DFT results

| Crystal | System | Theory | Remark | Result |
|---|---|---|---|---|
| solid C2H8GeO (SMILES CO[CH2][GeH3]) | molecular crystal, space group Pna21, 8 formula units per primitive cell, hypothetical packing copied from the Si analogue | r2SCAN+rVV10//rev-vdW-DF2 | the same calculation in rev-vdW-DF2 missed its lab check on differences between like compounds | static sublimation energy (no vibrations) 50.4 kJ/mol; sublimation enthalpy at 298 K (estimated as the static energy minus 2RT) 45.5 kJ/mol |
| solid Zr(C9H19O4Si2)2(OSiMe3)2 (C9H19O4Si2 has SMILES C[Si](C)(C)OC(=O)C=C([O-])O[Si](C)(C)C) | molecular crystal, space group C2/c, 2 formula units per primitive cell | rev-vdW-DF2 | this method missed its lab check on differences between like compounds; the volume may be wrong, to judge by measurements; this functional's sublimation energies depend on the pseudopotentials | static sublimation energy (no vibrations) 164.9 kJ/mol; sublimation enthalpy at 298 K 160.2 kJ/mol; energy to separate the crystal into unrelaxed molecules 183.0 kJ/mol; energy change of a free molecule on relaxing from its shape in the crystal -18.1 kJ/mol |
| solid C10H30O3Si7 (SMILES C[Si]12O[Si]3(C)[Si](C)(C)[Si](C)(O1)[Si](C)(C)[Si](C)(O2)[Si]3(C)C) | molecular crystal, space group C2/m, 2 formula units per primitive cell | r2SCAN+rVV10//rev-vdW-DF2 | the same calculation in rev-vdW-DF2 missed its lab check on differences between like compounds | static sublimation energy (no vibrations) 114.4 kJ/mol; sublimation enthalpy at 298 K (estimated as the static energy minus 2RT) 109.5 kJ/mol |
| solid Ir(C7H9O2)3 (C7H9O2 has SMILES CC(=O)C1=C([O-])CCC1) | molecular crystal, space group P21/c, 4 formula units per primitive cell, hypothetical packing copied from the Al analogue | r2SCAN+rVV10//rev-vdW-DF2 | the same calculation in rev-vdW-DF2 missed its lab check on differences between like compounds | static sublimation energy (no vibrations) 196.0 kJ/mol; sublimation enthalpy at 298 K (estimated as the static energy minus 2RT) 191.0 kJ/mol |
| sublimation 1/2 Ti2(C3H9NSi)2(C5H4Me)2Cl2(s) → TiC9ClH16NSi(g) (C3H9NSi has SMILES C[Si](C)(C)[N-2]) | molecular crystal, space group P-421c, 4 formula units per primitive cell | r2SCAN+rVV10//rev-vdW-DF2 | the same calculation in rev-vdW-DF2 missed its lab check on differences between like compounds | static sublimation energy (no vibrations) 282.3 kJ/mol; sublimation enthalpy at 298 K (estimated as the static energy minus 2RT) 277.3 kJ/mol |
| solid Ga2(C11H24Te2)Cl6 (C11H24Te2 has SMILES CC(C)(C)[Te]CCC[Te]C(C)(C)C) | molecular crystal, space group P-1, 2 formula units per primitive cell | r2SCAN-D4//rev-vdW-DF2 | the same calculation in rev-vdW-DF2 missed its lab check on differences between like compounds | static sublimation energy (no vibrations) 182.7 kJ/mol; sublimation enthalpy at 298 K 177.2 kJ/mol; D4 dispersion part of the static sublimation energy 92.3 kJ/mol |
| solid Ta(tBu-amd)2(NtBu)F | molecular crystal, space group P21/c, 4 formula units per primitive cell, an ordered model of a disordered crystal | r2SCAN+rVV10//rev-vdW-DF2 | the same calculation in rev-vdW-DF2 missed its lab check on differences between like compounds | static sublimation energy (no vibrations) 147.7 kJ/mol; sublimation enthalpy at 298 K (estimated as the static energy minus 2RT) 142.7 kJ/mol |
| solid Ti(C6H10NO2)2(OtBu)2 (C6H10NO2 has SMILES CC([O-])=CC(=O)N(C)C) | molecular crystal, space group C2/c, 2 formula units per primitive cell | rev-vdW-DF2 | this method missed its lab check on differences between like compounds; this functional's sublimation energies depend on the pseudopotentials | static sublimation energy (no vibrations) 155.0 kJ/mol; sublimation enthalpy at 298 K (estimated as the static energy minus 2RT) 150.1 kJ/mol; energy to separate the crystal into unrelaxed molecules 165.6 kJ/mol; energy change of a free molecule on relaxing from its shape in the crystal -10.6 kJ/mol |
| solid Mo(C5H8N2)2(C5H7N2)2(NtBu)2 (C5H8N2 has SMILES Cc1cc(C)[nH]n1, C5H7N2 has SMILES Cc1cc(C)[n-]n1) | molecular crystal, space group Pc, 2 formula units per primitive cell | PBE0-D4//rev-vdW-DF2 | the same calculation in rev-vdW-DF2 missed its lab check on differences between like compounds | static sublimation energy (no vibrations) 145.1 kJ/mol; sublimation enthalpy at 298 K (estimated as the static energy minus 2RT) 140.1 kJ/mol; D4 dispersion part of the static sublimation energy 172.8 kJ/mol |
| solid Ba(diglyme)(C2H12B2N)2 (C2H12B2N has SMILES [BH3-][N+]([BH3-])(C)C) | molecular crystal, space group Pnma, 4 formula units per primitive cell, hypothetical packing copied from the Ca analogue | r2SCAN+rVV10//rev-vdW-DF2 | the same calculation in rev-vdW-DF2 missed its lab check on differences between like compounds | static sublimation energy (no vibrations) 145.2 kJ/mol; sublimation enthalpy at 298 K (estimated as the static energy minus 2RT) 140.2 kJ/mol |
| solid Ti(C5H5)(NMe2)2Cl | molecular crystal, space group P21/c, 4 formula units per primitive cell | r2SCAN+rVV10//rev-vdW-DF2 | the same calculation in rev-vdW-DF2 missed its lab check on differences between like compounds | static sublimation energy (no vibrations) 101.9 kJ/mol; sublimation enthalpy at 298 K 97.0 kJ/mol |
| solid Sc(C5HMe4)2(BH4) (C5HMe4 has SMILES Cc1c(C)c(C)[cH-]c1C) | molecular crystal, space group P21/c, 4 formula units per primitive cell | rev-vdW-DF2 | this method missed its lab check on differences between like compounds; this functional's sublimation energies depend on the pseudopotentials | static sublimation energy (no vibrations) 133.3 kJ/mol; sublimation enthalpy at 298 K (estimated as the static energy minus 2RT) 128.4 kJ/mol; energy to separate the crystal into unrelaxed molecules 137.4 kJ/mol; energy change of a free molecule on relaxing from its shape in the crystal -4.1 kJ/mol |
| solid C8H20Sb2 (SMILES C[CH2][Sb]([CH2]C)[Sb]([CH2]C)[CH2]C) | molecular crystal, space group P-1, 2 formula units per primitive cell | rev-vdW-DF2 | this method missed its lab check on differences between like compounds; the crystal's bond lengths may be wrong, to judge by measurements; this functional's sublimation energies depend on the pseudopotentials | static sublimation energy (no vibrations) 113.3 kJ/mol; sublimation enthalpy at 298 K 109.7 kJ/mol; energy to separate the crystal into unrelaxed molecules 122.2 kJ/mol; energy change of a free molecule on relaxing from its shape in the crystal -8.9 kJ/mol |
| sublimation Ga3(C6H14Sb)3(Me)6(s) → Ga3(C6H14Sb)3(Me)6(g) (C6H14Sb has SMILES C[CH](C)[Sb-][CH](C)C) | molecular crystal, space group P21/c, 4 formula units per primitive cell | r2SCAN+rVV10//rev-vdW-DF2 | the same calculation in rev-vdW-DF2 missed its lab check on differences between like compounds | static sublimation energy (no vibrations) 160.3 kJ/mol; sublimation enthalpy at 298 K (estimated as the static energy minus 2RT) 155.4 kJ/mol |
| solid W(acac)(OMe)3O | molecular crystal, space group P21/c, 4 formula units per primitive cell | PBE0-D4//rev-vdW-DF2 | the same calculation in rev-vdW-DF2 missed its lab check on differences between like compounds | static sublimation energy (no vibrations) 115.7 kJ/mol; sublimation enthalpy at 298 K 110.5 kJ/mol; D4 dispersion part of the static sublimation energy 99.5 kJ/mol |
| crystalline Sc(acac)3 | molecular crystal, space group Pbca, 8 formula units per primitive cell, hypothetical packing copied from the V analogue | PBE0-D4//rev-vdW-DF2 | the same calculation in rev-vdW-DF2 missed its lab check on differences between like compounds | static sublimation energy (no vibrations) 130.5 kJ/mol; sublimation enthalpy at 298 K 125.2 kJ/mol; D4 dispersion part of the static sublimation energy 137.5 kJ/mol |
| Mo(C5H5)(CO)3H(s) | molecular crystal, space group P21/c, 4 formula units per primitive cell | rev-vdW-DF2 | this method missed its lab check on differences between like compounds; this functional's sublimation energies depend on the pseudopotentials | static sublimation energy (no vibrations) 85.8 kJ/mol; sublimation enthalpy at 298 K 80.4 kJ/mol; energy to separate the crystal into unrelaxed molecules 86.7 kJ/mol; energy change of a free molecule on relaxing from its shape in the crystal -0.9 kJ/mol |
| solid Sc(hfac)3 | molecular crystal, space group P-3, 6 formula units per primitive cell, hypothetical packing copied from the Mo analogue | PBE0-D4//rev-vdW-DF2 | the same calculation in rev-vdW-DF2 missed its lab check on differences between like compounds | static sublimation energy (no vibrations) 111.7 kJ/mol; sublimation enthalpy at 298 K 106.1 kJ/mol; D4 dispersion part of the static sublimation energy 135.4 kJ/mol |
| solid Mo(C5H4tBu)2(S2) | molecular crystal, space group P21/c, 4 formula units per primitive cell | r2SCAN-D4//rev-vdW-DF2 | the same calculation in rev-vdW-DF2 missed its lab check on differences between like compounds | static sublimation energy (no vibrations) 129.5 kJ/mol; sublimation enthalpy at 298 K (estimated as the static energy minus 2RT) 124.5 kJ/mol; D4 dispersion part of the static sublimation energy 77.9 kJ/mol |
| solid Sn(C7H11N2)2 (C7H11N2 has SMILES CN(C)Cc1ccc[n-]1) | molecular crystal, space group P21/c, 4 formula units per primitive cell | r2SCAN+rVV10//rev-vdW-DF2 | the same calculation in rev-vdW-DF2 missed its lab check on differences between like compounds | static sublimation energy (no vibrations) 134.7 kJ/mol; sublimation enthalpy at 298 K (estimated as the static energy minus 2RT) 129.7 kJ/mol |
| sublimation 1/2 Al2(C8H15N2)2(Et)4(s) → AlC12H25N2(g) (C8H15N2 has SMILES CCC(C)N=C1CCC[N-]1) | molecular crystal, space group P21/c, 2 formula units per primitive cell | r2SCAN-D4//rev-vdW-DF2 | the same calculation in rev-vdW-DF2 missed its lab check on differences between like compounds | static sublimation energy (no vibrations) 131.6 kJ/mol; sublimation enthalpy at 298 K (estimated as the static energy minus 2RT) 126.7 kJ/mol |
| the sublimation 1/4 Cu4(C3F5O2)4(s) → CuC3F5O2(g) (C3F5O2 has SMILES O=C([O-])C(F)(F)C(F)(F)F) | molecular crystal, space group P-1, 2 formula units per primitive cell, an ordered model of a disordered crystal | PBE0-D4//rev-vdW-DF2 | the same calculation in rev-vdW-DF2 missed its lab check on differences between like compounds; the crystal's bond lengths may be wrong, to judge by measurements | static sublimation energy (no vibrations) 245.1 kJ/mol; sublimation enthalpy at 298 K 237.9 kJ/mol |
| SiI4(s) | molecular crystal, space group Pa-3, 8 formula units per primitive cell | r2SCAN-D4//rev-vdW-DF2 | the same calculation in rev-vdW-DF2 missed its lab check on differences between like compounds | static sublimation energy (no vibrations) 64.7 kJ/mol; sublimation enthalpy at 298 K 59.9 kJ/mol; D4 dispersion part of the static sublimation energy 43.8 kJ/mol |
| solid In(C4H10NO)(Me)2 (C4H10NO has SMILES CNCCC[O-]) | molecular crystal, space group P21, 2 formula units per primitive cell, hypothetical packing copied from the Ga analogue | rev-vdW-DF2 | this method missed its lab check on differences between like compounds; the real compound may be bridged, and far less volatile; this functional's sublimation energies depend on the pseudopotentials | static sublimation energy (no vibrations) 122.8 kJ/mol; sublimation enthalpy at 298 K 116.5 kJ/mol; energy to separate the crystal into unrelaxed molecules 133.8 kJ/mol; energy change of a free molecule on relaxing from its shape in the crystal -11.0 kJ/mol |
| sublimation Al2(C7H16NO2)2(Me)4(s) → Al2(C7H16NO2)2(Me)4(g) (C7H16NO2 has SMILES COCCNCC(C)(C)[O-]) | molecular crystal, space group P-1, 2 formula units per primitive cell | r2SCAN-D4//rev-vdW-DF2 | the same calculation in rev-vdW-DF2 missed its lab check on differences between like compounds | static sublimation energy (no vibrations) 135.3 kJ/mol; sublimation enthalpy at 298 K (estimated as the static energy minus 2RT) 130.3 kJ/mol; D4 dispersion part of the static sublimation energy 86.4 kJ/mol |
| sublimation 1/2 Au2(C10H17N2)2(s) → AuC10H17N2(g) (C10H17N2 has SMILES CC1(C)CC2CC(C)(C)[N-]C2=N1) | molecular crystal, space group Pbca, 4 formula units per primitive cell | PBE0-D4//rev-vdW-DF2 | the same calculation in rev-vdW-DF2 missed its lab check on differences between like compounds | static sublimation energy (no vibrations) 355.9 kJ/mol; sublimation enthalpy at 298 K (estimated as the static energy minus 2RT) 350.9 kJ/mol |
| the sublimation Al2(NEt2)2(tBu)2H2(s) → Al2(NEt2)2(tBu)2H2(g) | molecular crystal, space group P21/c, 2 formula units per primitive cell, hypothetical packing copied from the Ga analogue | r2SCAN-D4//rev-vdW-DF2 | the same calculation in rev-vdW-DF2 missed its lab check on differences between like compounds | static sublimation energy (no vibrations) 104.5 kJ/mol; sublimation enthalpy at 298 K (estimated as the static energy minus 2RT) 99.6 kJ/mol; D4 dispersion part of the static sublimation energy 72.1 kJ/mol |
| release of one mole of AlBr3 gas from 1/2 mol of crystalline Al2Br6 | molecular crystal, space group P21/c, 2 formula units per primitive cell | PBE0-D4//rev-vdW-DF2 | the same calculation in rev-vdW-DF2 missed its lab check on differences between like compounds | static sublimation energy (no vibrations) 115.7 kJ/mol; sublimation enthalpy at 298 K 110.9 kJ/mol |
| solid C15H30N3O6Sb (SMILES CCN(CC)C(=O)[O][Sb]([O]C(=O)N(CC)CC)[O]C(=O)N(CC)CC) | molecular crystal, space group R-3, 2 formula units per primitive cell | r2SCAN+rVV10//rev-vdW-DF2 | the same calculation in rev-vdW-DF2 missed its lab check on differences between like compounds | static sublimation energy (no vibrations) 194.8 kJ/mol; sublimation enthalpy at 298 K (estimated as the static energy minus 2RT) 189.8 kJ/mol |
| solid Sn(tBu)2(C5H4NSe)2 (C5H4NSe has SMILES [Se-]c1ccccn1) | molecular crystal, space group C2, 1 formula unit per primitive cell | rev-vdW-DF2 | this method missed its lab check on differences between like compounds; this functional's sublimation energies depend on the pseudopotentials | static sublimation energy (no vibrations) 147.1 kJ/mol; sublimation enthalpy at 298 K 143.9 kJ/mol; energy to separate the crystal into unrelaxed molecules 151.6 kJ/mol; energy change of a free molecule on relaxing from its shape in the crystal -4.6 kJ/mol |
| solid In(C9H11F6N2O)(Me)2 (C9H11F6N2O has SMILES CN(C)CCN=C(C=C([O-])C(F)(F)F)C(F)(F)F) | molecular crystal, space group P21/c, 4 formula units per primitive cell, an ordered model of a disordered crystal | r2SCAN-D4//rev-vdW-DF2 | the same calculation in rev-vdW-DF2 missed its lab check on differences between like compounds | static sublimation energy (no vibrations) 105.1 kJ/mol; sublimation enthalpy at 298 K 99.2 kJ/mol; D4 dispersion part of the static sublimation energy 58.5 kJ/mol |
| solid Mo2(C8H18N2)3 (C8H18N2 has SMILES CC(C)[N-]CC[N-]C(C)C) | molecular crystal, space group C2/c, 2 formula units per primitive cell | rev-vdW-DF2 | this method missed its lab check on differences between like compounds; this functional's sublimation energies depend on the pseudopotentials | static sublimation energy (no vibrations) 148.2 kJ/mol; sublimation enthalpy at 298 K (estimated as the static energy minus 2RT) 143.3 kJ/mol; energy to separate the crystal into unrelaxed molecules 152.3 kJ/mol; energy change of a free molecule on relaxing from its shape in the crystal -4.1 kJ/mol |